Computed values

cubic SrTiO3 (Pm-3m) with Sn on 6.25% of the Ti sites (1.0×10²¹ cm⁻³), periodic array of neutral dopants, at the undoped r2SCAN lattice, site symmetry m-3m by r2SCAN meta-GGA (remark: not checked against measurements; forms that distort the whole host were lower) → ⟨d_NN⟩ around Sn 2.012 angstrom, magnitude of the Sn off-centring from the lattice site 0.00 angstrom, ⟨d_NN⟩ of the replaced atom in the pure host 1.953 angstrom